First-principles data

When a thin (10$\bar{1}$0)-oriented layer of Ti$_3$Ni$_3$GeSi$_2$ (~10 Å thick, indexed on the ordered crystal's axes) is calculated with vdW-DF3-opt1, the density of states within about 0.2 eV of the Fermi level is 0.759 states/eV per atom.
We ran r2SCAN on the (100) surface plane of YbNi$_2$P$_2$ (I4/mmm, #139) (5.8-Å-thick slab) (remark: doubtful) and found that its density of states within about 0.2 eV of the Fermi level is 1.387 states/eV per atom.
We ran mBEEF on DyNiSi$_2$ (Cmcm, #63) (remark: not the ground state) and found that its density of states within about 0.2 eV of the Fermi level is 1.016 states/eV per atom, its spin polarisation near the Fermi level is -65.60 % and its largest spin moment on one atom is 4.403 μB.
We ran SOGGA on the (100) surface plane of LaAg$_2$Al$_2$ (I4/mmm, #139) (4.5-Å-thick slab) and found that its density of states within about 0.2 eV of the Fermi level is 0.908 states/eV per atom.
We ran LDA on LaTiAlGe$_2$ (I$\bar{4}$m2, #119) and found that its density of states within about 0.2 eV of the Fermi level is 0.752 states/eV per atom.
We ran r²SCAN+SOC on the (010) surface plane of Nb$_4$W$_3$ (Cm, #8) (8.0-Å-thick slab) and found that its density of states within about 0.2 eV of the Fermi level is 0.920 states/eV per atom.
When the (010) surface plane of TiNbMo$_4$ (Cmmm, #65) (14.3-Å-thick slab) is calculated with SG4 (remark: doubtful), the density of states within about 0.2 eV of the Fermi level is 1.193 states/eV per atom.
We ran LDA on the (11$\bar{2}$0) surface plane of MgVN$_2$ (R$\bar{3}$m, #166) (4.3-Å-thick slab) and found that its density of states within about 0.2 eV of the Fermi level is 0.352 states/eV per atom and its largest spin moment on one atom is 0.004 μB.
We ran vdW-DF on IrPt (P4/nmm, #129) and found that its density of states within about 0.2 eV of the Fermi level is 1.130 states/eV per atom and its mean Fermi velocity is 4.416 10⁵ m/s.
We ran LDA on HfVS$_2$Se$_2$ (Pm, #6) and found that its density of states within about 0.2 eV of the Fermi level is 0.539 states/eV per atom, its spin polarisation near the Fermi level is 78.60 % and its largest spin moment on one atom is 1.019 μB.
We ran PBEsol on the (001) surface plane of Y$_2$Zr$_2$N$_3$ (C2/m, #12) (11.1-Å-thick slab) and found that its density of states within about 0.2 eV of the Fermi level is 0.691 states/eV per atom.
When the (10$\bar{1}$0) surface plane of Y$_3$CuAl$_3$Ge$_2$ (P$\bar{6}$2m, #189) (18.1-Å-thick slab) is calculated with HSE06, the density of states within about 0.2 eV of the Fermi level is 0.316 states/eV per atom.